the Co-Ni compound CoNi (No. 59) was studied in r2SCAN, where its mean Bader charge (Co) equals 0.09 e and its mean Bader charge (Ni) equals -0.09 e. Within r2SCAN, LaBaSi4N7 (No. 186) is found to have a quadrupole coupling size (La) of 23.4 MHz and a highest NQR line (La) of 5.02 MHz. Within r2SCAN, the Ir-Pd-In compound IrPdIn2 (No. 123) is found to have a mean Bader charge (Ir) of -1.00 e, a mean Bader charge (Pd) of -0.56 e and a mean Bader charge (In) of 0.78 e. Within r2SCAN, FeCoB2 (Pmc21) is found to have a bulk modulus of 278 GPa.